GaN, V(Ga)–F(i) center, charge -1, spin 1/2, about C1 symmetry, nucleus: Ga with 4 N at 1.94 to 1.95 Å, 4.69 Å from the atom with the most spin; HSE06 (remark: rough, as it's sensitive to the k-mesh; the isotropic part lacks core polarization); A_iso(⁶⁹Ga): 9.94 MHz; ⁶⁹Ga anisotropic hyperfine parameter b (A∥ = a + 2b): 2.06 MHz